First-principles data

Q: What does r2SCAN+rVV10 with HSE06 band edges give for trigonal BaMg2P2(0001) on cubic silicon(111), fit 2?
A: The barrier height for holes going from BaMg2P2 to Si is -1.16 eV and the barrier height for electrons going from Si to BaMg2P2 is -0.521 eV.

Q: What does r2SCAN+rVV10 give for a face-centered cubic aluminum(100)/tetragonal V3B2(201) junction?
A: The ideal work of separation is 3.67 J/m^2, the minimum atom–atom distance between film and substrate is 2.22 Å and the ΔΦ (Al relative to V3B2) is -0.277 eV.

Q: What does r2SCAN+rVV10 with HSE06 band edges give for monolayer MoSi2N4 on Os(10-10) (remark: this method failed a lab check: a barrier's change between two contacts, against spectra)?
A: The n-type barrier height is 0.515 eV and the p-type barrier height is 1.86 eV.

Task: estimate the r2SCAN with HSE06 band edges result for the germanium(111)–dicobalt silicide interface.
Answer: n-type barrier height 0.609 eV and p-type barrier height 0.0434 eV

Q: What does r2SCANh give for NiTeO4 (P21/c)?
A: The largest local moment is 1.70 μB, the saturation magnetic polarisation Js is 0.00 T and the energetic preference for ferromagnetism over the lowest-lying alternative ordering is -17 meV per magnetic atom.

Q: What does r2SCAN+rVV10 with HSE06 band edges give for tetragonal germanium dioxide (100) on B1 magnesium oxide (100)?
A: The barrier height for holes going from GeO2 to MgO is 0.105 eV and the barrier height for electrons going from MgO to GeO2 is -2.84 eV.

Task: estimate the r2SCAN+rVV10 result for a B2 NdHg(110)/trigonal zirconium diselenide (0001) junction (remark: this method failed a lab check: work of separation).
Answer: ideal work of separation 1.41 J/m^2

Task: estimate the r2SCAN+rVV10 result for a cubic boron arsenide (111)A/zircon-type hafnium silicate (100) junction, fit 2.
Answer: ideal work of separation 1.50 J/m^2, minimum atom–atom distance between film and substrate 1.48 Å and interface dipole (ID) 0.239 eV

Q: What does r2SCAN+rVV10 give for a cubic silicon(100)/cubic barium zirconate (100) junction?
A: The ideal work of separation is 1.24 J/m^2, the minimum atom–atom distance between film and substrate is 1.72 Å and the interface dipole (ID) is 2.03 eV.

Task: estimate the r2SCAN+rVV10 result for an orthorhombic Gd3GaO6(110)/cubic yttrium oxide (110) junction.
Answer: ideal work of separation 1.77 J/m^2, minimum atom–atom distance between film and substrate 1.93 Å and interface dipole (ID) 0.372 eV

Task: estimate the r2SCAN+rVV10 with HSE06 band edges result for cubic zinc gallate (100) on cubic germanium telluride (100).
Answer: barrier height for holes going from ZnGa2O4 to GeTe -3.93 eV and barrier height for electrons going from GeTe to ZnGa2O4 0.204 eV

Q: What does r2SCAN+rVV10 give for an α-Ga(111)/orthorhombic copper monotelluride (001) junction?
A: The ideal work of separation is 0.608 J/m^2, the minimum atom–atom distance between film and substrate is 2.73 Å and the ΔΦ (Ga relative to CuTe) is -0.185 eV.